{"formula": "AgAl(SO4)2", "sg": "C2/m, #12", "xc": "r²SCAN", "max. polar LO freq. [cm^-1]": 1303}
{"formula": "cubic perovskite LiBaF3", "xc": "r²SCAN", "max. polar LO freq. [cm^-1]": 501}
{"formula": "strontium lanthanum chromium oxide SrLa2Cr2O7", "sg": "I4/mmm, #139", "xc": "r2SCAN+U and HSE06", "max. polar LO freq. [cm^-1]": 765}
{"formula": "LaVOS2", "sg": "C2/m, #12", "xc": "r2SCAN+U and PBEsol+U", "max. polar LO freq. [cm^-1]": 537}
{"formula": "nickel manganese oxide NiMn5O12", "sg": "C2/m, #12", "xc": "r2SCAN+U+rVV10 and HSE06", "max. polar LO freq. [cm^-1]": 717}
{"formula": "Ho2Te4O11", "sg": "C2/c, #15", "xc": "r²SCAN", "max. polar LO freq. [cm^-1]": 817}
{"formula": "MnFeP4O12", "sg": "C2/c, #15", "xc": "r2SCAN+U and HSE06", "max. polar LO freq. [cm^-1]": 1358}
{"formula": "NbOCl3", "sg": "P-421m, #113", "xc": "r2SCAN and r2SCAN+rVV10", "max. polar LO freq. [cm^-1]": 869}
{"formula": "HfZr2Pt4Sb4", "sg": "I-42m", "xc": "r²SCAN", "max. polar LO freq. [cm^-1]": 231}
{"formula": "Ca3AsN", "sg": "Pm-3m", "xc": "r²SCAN", "max. polar LO freq. [cm^-1]": 475}
{"formula": "NaCrGe2O6 pyroxene", "xc": "r2SCAN+U and HSE06", "max. polar LO freq. [cm^-1]": 954}
{"formula": "gallium aluminum nitride GaAl7N8", "sg": "Cm, #8", "xc": "r²SCAN", "max. polar LO freq. [cm^-1]": 904}
{"formula": "tungsten molybdenum oxide WMoO6", "sg": "Amm2, #38", "xc": "r²SCAN", "max. polar LO freq. [cm^-1]": 998}
{"formula": "ZnC4N2H4I2", "sg": "P21/m, #11", "xc": "r2SCAN and r2SCAN+rVV10", "max. polar LO freq. [cm^-1]": 3184}
{"formula": "lanthanum manganese gallium oxide La2MnGaO6", "sg": "P21/c, #14", "xc": "r2SCAN+U and HSE06", "max. polar LO freq. [cm^-1]": 695}
{"formula": "kesterite Cu2ZnGeSe4", "xc": "r²SCAN", "max. polar LO freq. [cm^-1]": 265}